Within harmonic transition-state theory on r²SCAN+rVV10//rev-vdW-DF2, the reaction Mo(CH2CHCH2)Cp(CO)2* → Mo(CH2CCH2)Cp(CO)2* + H* on Mo(321) precovered with 10.8 O per nm² (1.67 nm² cell) (remark: the same calculation in rev-vdW-DF2 missed its lab check on clean surfaces' barriers; may be too fast, as any rise to the separated fragments isn't counted) is found to have a log10 of the reaction probability per collision from the gas (300 °C, if the layer doesn't block it) of -7.3.